With PBE+D3, we obtain for the (112̄0) InAl₄P₅ surface in R3m (7.8 Å film) a conduction band minimum below the vacuum level of 4.34 eV. Calculations on a sheet of InTe in P6₃/mmc (3 layers) with PBE+D3(BJ) yield a conduction band minimum below the vacuum level of 4.21 eV. Calculations on the (112̄0) Sr₂H₃I surface in P3̄m1 (4.2 Å film) with GGA-PBE yield a conduction band minimum below the vacuum level of 1.51 eV. Calculations on the (112̄0) GaInAsSb surface in P3m1 (8.6 Å film) with r²SCAN yield a conduction band minimum below the vacuum level of 3.76 eV. Calculations on the (112̄0) ScZnAlO₄ surface in R3m (4.8 Å film) with LDA yield a conduction band minimum below the vacuum level of 3.10 eV. Calculations on the (010) surface of Sc3Al2N5 in Immm (4.4 Å film) with GGA-PBE yield a conduction band minimum below the vacuum level of 2.53 eV. With LDA, we obtain for the (100) Na₃VO₄ surface in I4̄2m (7.5 Å film) a conduction band minimum below the vacuum level of 3.77 eV. With GGA-PBE, we obtain for the (010) HfZrO₄ surface in Pc (10.5 Å film) a conduction band minimum below the vacuum level of 3.21 eV. With LDA, we obtain for a sheet of CdGeBr₆ in R3 (3 layers) (remark: doubtful) a conduction band minimum below the vacuum level of 5.54 eV. With GGA-PBE, we obtain for a (010) film of K2Au2GeSe4 (about 10 Å thick (on the ordered crystal's own axes), with S for the outermost Se) a conduction band minimum below the vacuum level of 3.59 eV. Calculations on a sheet of GeSb₂Se₂Te₂ with GGA-PBEsol (remark: doubtful) yield a conduction band minimum below the vacuum level of 5.04 eV. With r²SCAN, we obtain for the (112̄0) LiAlS₂ surface in R3m (11.3 Å film) a conduction band minimum below the vacuum level of 3.56 eV. Calculations on the (001) Ge₂Si₃ surface in C2/m (5.3 Å film, hydrogen-capped) with GGA-PBEsol yield a conduction band minimum below the vacuum level of 3.12 eV. Calculations on a sheet of MoSSe in Pnma (2 layers) with r2SCAN+D3(BJ) yield a conduction band minimum below the vacuum level of 4.13 eV. With WC, we obtain for the (111) cubic SrF₂ surface in Fm3̄m (10.0 Å film) a conduction band minimum below the vacuum level of 0.57 eV. Calculations on the (001) baddeleyite-type NbNO surface in P2₁/c (7.6 Å film) with GGA-PBE yield a conduction band minimum below the vacuum level of 5.12 eV.